Rh$_{5}$Si$_{3}$(010) slab (Pbam, No. 55), 15.2 Å film
functional: GGA-PBEsol
surface energy: 2.26 J/m2

Ba2TiSe4 (I4/mmm), (100) surface, 12.3 Å film
functional: r2SCAN+SOC
remark: doubtful: it includes the strain energy of another functional's geometry
surface energy: 0.45 J/m2

Sc$_{2}$IrPt(110) slab (P4/mmm, No. 123), 9.1 Å film
functional: LDA
remark: doubtful: it includes the strain energy of another functional's geometry
surface energy: 1.86 J/m2

BaPdZn$_{2}$(001) slab (Cmcm, No. 63), 11.3 Å film
functional: HSE06
remark: doubtful: it includes the strain energy of another functional's geometry
surface energy: 0.67 J/m2